First-principles data

Calculations on the Al_Zr–Zr_Al double antisite in Zr3AlC2 MAX phase (P63/mmc) (charge: 0) with DFT-r2SCAN yield an energy to exchange two nearby atoms of 3.29 eV.
Calculations on substitutional Cl on the O site (Cl(O)) in CaFe2O4-type SrIn2O4 (site 4c at 0.48 0.25 0.28) with DFT-HSE06 (remark: further charges may be stable) yield a transition level above valence band (+1/0) of 3.46 eV and a transition level below conduction band (+1/0) of 0.02 eV.
With DFT-HSE06, we obtain for a (10-10)-oriented surface of SrCaVF6 (P-31c) (terminated by VF2 (out of CaVF2), with 2 F, Ca (out of CaVF2) and 2 F beneath, from the bulk band edges) an ionization potential of 4.0 eV.
With r²SCAN+U+rVV10, we obtain for a (11-20)-oriented surface of RbNiBr3 (P63/mmc) (terminated by a half-occupied layer of RbNiBr, with Br beneath) an outer atoms move out from slab middle (Br) of 0.66 Å, an outer atoms move out from slab middle (Rb) of -0.36 Å and an outer atoms move out from slab middle (Ni) of -0.46 Å.
With DFT-r2SCAN, we obtain for a (10-10)-oriented surface of Ba4Nb2O9 (P63/m) (terminated by 2 Ba (out of Ba2Nb2), with 2 O, O, O, 2 Nb (out of Ba2Nb2) and 2 O beneath) a surface energy of 0.8 J/m².
With r²SCAN+rVV10, we obtain for a (011)-oriented surface of K3NbS4 (Pnma) (S-terminated, with KS beneath) a tensile surface stress averaged over directions of -0.2 N/m.
Calculations on a (010)-oriented surface of Pt3Cd (Cmmm) (terminated by a half-occupied layer of Pt, with PtCd beneath) with DFT-r2SCAN yield an outer atoms move out from slab middle (Pt) of -0.28 Å.
Calculations on BaIr2F12 (P-1) with r²SCAN+rVV10 yield a calculated layer band gap of 0.48 eV, a calculated layer least direct gap of 0.49 eV and a calculated layer band gap with spin-orbit coupling of 0.32 eV.
With r²SCAN+rVV10 with HSE06 band edges, we obtain for substitutional Pb on the Tl site (Pb(Tl)) in Tl2HfSe3 (P21/m) (site 2e at 0.75 0.25 0.5) a transition level above valence band (+1/0) of 1.01 eV and a transition level below conduction band (+1/0) of 0.01 eV.
With DFT-HSE06, we obtain for the (101) surface of K4ThMo4O16 (I41/a) (ending in O (out of KO) over K (out of KMo), Mo (out of KMo), 2 O, O, O, K (out of KO) and 2 O, from the bulk band edges) an ionization potential of 7.8 eV.
With r²SCAN with HSE06 band edges, we obtain for substitutional Mg on the Al site (Mg(Al)) in kyanite-type Al2GeO5 (site 2i at 0.45 0.71 0.7, in the growth that favours it most) (remark: further charges may be stable) a formation energy with Fermi level at valence band top (charge 0) of 1.94 eV and a formation energy with Fermi level at valence band top (charge -1) of 3.25 eV.
With r²SCAN+rVV10, we obtain for the (101) surface of C12H22CaO14 (C2) (ending in H (out of HO2) over O, H, 2 H, 2 O (out of HO2) and H) a surface energy of 0.3 J/m².
Calculations on a (21-31)-oriented surface of willemite (Zn2SiO4) (Zn-terminated, with Zn and 3 O beneath) with DFT-r2SCAN yield an outer atoms move out from slab middle (Zn) of -0.81 Å.
With DFT-HSE06, we obtain for Si on Ga's site in CaGa2O4 (P21/c) (site 4e at 0.29 0.61 0.62) a transition level above valence band (+1/0) of 4.83 eV and a transition level below conduction band (+1/0) of 0.05 eV.
Calculations on a (110)-oriented surface of MgHg2Te3 (Cc) (Te-terminated, with Hg and Te beneath and, on the other side, Hg-terminated, with Te and Hg beneath) with r²SCAN+rVV10 yield a mean surface energy of 0.40 J/m² and a mean tensile surface stress averaged over directions of 0.0 N/m.
With r²SCAN with HSE06 band edges, we obtain for O vacancy in Y2Si2O7 (P21/m) (site 4f at 0.33 0.08 0.59) (remark: further charges may be stable) a zero phonon line (hole capture at charge +1) of 3.61 eV, a relaxation energy (hole capture at charge +1) of 3.06 eV, a mean phonon energy (hole capture at charge +1) of 40 meV, a lower bound on the Huang Rhys factor (hole capture at charge +1) of 76.3 and a classical barrier to nonradiative capture (hole capture at charge +1) of 0.02 eV.